With PBE+D3(BJ), we obtain for the V<sub>Se</sub><sup>0</sup> defect (site 4 of 4) in MoSSe (space group P3m1) (cell size N<sub>atoms</sub> = 36) a mean outward NN displacement Δr around the defect of -0.022 Å and a max. displacement of host atoms of 0.034 Å. With rev-vdW-DF2, we obtain for the (100) surface of PtNi2Al3 (space group Cmmm) (4.1 Å film) a density of states within about 0.2 eV of the Fermi energy of 0.600 states/eV per atom. Calculations on the ordered Zr<sub>0.5</sub>Ti<sub>0.5</sub>O<sub>2</sub>(100) surface (space group Pmma) (film thickness 7.8 Å) with r2SCAN0 yield a VBM depth below vacuum of 8.4 eV. Calculations on PtBaSb (space group P-6m2) with PBEsol (remark: doubtful) yield a density of states within about 0.4 eV of the Fermi energy of 0.571 states/eV per atom. With PET-OMat-S+D3(BJ) (machine-learned potential), we obtain for a neutral Zn vacancy in rock-salt ZnO (space group Fm-3m) (32-atom cell, Zn-rich) a formation energy E<sub>f</sub> of 3.7 eV. Calculations on RbAsF<sub>6</sub> (space group R-3) with PET-MAD-S 1.6+D3(BJ) (machine-learned potential) yield a formation enthalpy of -2.7 eV per atom. With PET-MAD-S 1.6 (machine-learned potential), we obtain for the V<sub>Te</sub><sup>0</sup> defect (next to 3 Mo) in ordered W<sub>0.5</sub>Mo<sub>0.5</sub>Te<sub>2</sub> (space group P-6m2) (vs. pure elements, 24 atoms/cell) (remark: doubtful: it includes the strain energy of another functional's geometry) a formation energy E<sub>f</sub> of 2.6 eV. Calculations on the Ga<sub>2</sub>Au(111) surface (space group Fm-3m) (film thickness 14.3 Å) with PBE+D3(BJ) yield a density of states within about 0.2 eV of the Fermi energy of 0.393 states/eV per atom. Calculations on the clinoenstatite-type MgGeO<sub>3</sub>(001) surface (film thickness 10.2 Å) with rigid-ion Morse (force field) yield a surface energy of 1.4 J/m2. Calculations on the ZrOS(001) surface (space group P2<sub>1</sub>3) (film thickness 8.5 Å) with PBEsol yield a surface energy of 1.5 J/m2. With PBEsol, we obtain for the Cu<sub>2</sub>SeBr(11-20) surface (space group R3m) (film thickness 3.9 Å) a density of states within about 0.2 eV of the Fermi energy of 0.954 states/eV per atom. Calculations on the ordered Mg<sub>0.5</sub>Cd<sub>0.5</sub>F<sub>2</sub>(100) surface (space group Cmmm) (film thickness 13.9 Å) with PBEsol yield an average nearest-neighbor distance of 2.028 Å, a distance between the top and bottom atomic planes of the slab of 13.60 Å and a closest atom–atom distance of 1.920 Å. With r2SCAN+D3(BJ), we obtain for a sheet of ordered MoSe<sub>1.25</sub>S<sub>0.75</sub> (space group Cm) (2-layer-thick film) a m<sub>h</sub>* (harmonic average over directions) of 1.249 m0. Calculations on TaAsP (space group Cm) with LAK (remark: doubtful: it includes the strain energy of another functional's geometry) yield a formation enthalpy of -0.5 eV per atom. With PBEsol, we obtain for AlTi<sub>4</sub>Si<sub>4</sub>Ge<sub>3</sub> (space group C2) a cell volume per atom of 15 Å³/atom. Calculations on the V<sub>S</sub><sup>0</sup> defect (next to 1 Hf and 2 Sn) in SnHfS<sub>4</sub> (space group Imma) (cell size N<sub>atoms</sub> = 24) with r2SCAN yield a theoretical widest band gap in the vicinity of the Fermi level of 0.506 eV and a theoretical E<sub>LUMO</sub> − E<sub>HOMO</sub> of 0.506 eV. With r2SCAN+D3(BJ), we obtain for tetradymite-type Bi2SeTe2 (space group R-3m) a cell volume per atom of 33 Å³/atom. With PBE, we obtain for the Li<sub>Pd</sub> defect (9-fold site) in AlPdY (space group P31m) (1/9 substitution) a density of states within about 0.4 eV of the Fermi energy of 0.676 states/eV per atom. With HSE06@PBE, we obtain for a sheet of ordered InSe<sub>0.75</sub>S<sub>0.25</sub> (space group Cm) (layer number N = 1) a theoretical band gap of 2.4 eV. With AM05, we obtain for the NbAs(100) surface (space group I4<sub>1</sub>md) (film thickness 3.4 Å) (remark: doubtful: it includes the strain energy of another functional's geometry) a surface energy of 1.9 J/m2. Calculations on ZrRbCsCl<sub>6</sub> (space group F-43m) with PBEsol yield a formation enthalpy of -2.1 eV per atom. With PBE, we obtain for the (110) surface plane of orthorhombic tridymite (SiO<sub>2</sub>) (space group C222<sub>1</sub>) (film thickness 4.4 Å) a surface energy of 0.5 J/m2. In experiments on SiO2 (amorphous), the mean surface energy is 0.259 J/m² (296 K, heat of solution). Calculations on the Zn<sub>Al</sub> defect (site 2 of 4) in ordered AlSe<sub>0.75</sub>S<sub>0.25</sub> (space group P3m1) (1/16 substitution) with PBE+D3(BJ) (remark: doubtful: the moment doesn't fit the electron count, so bands are partly filled on this k-mesh) yield a net magnetic moment of the simulation cell (spin only) of 0.556 μB and a largest single-site spin moment (m<sub>max</sub>) of 0.024 μB. With PBE, we obtain for a (010) film of WTa (~12 Å thick ({110} of the parent cubic lattice), outermost Ta replaced by Mo) a work function of 4.5 eV.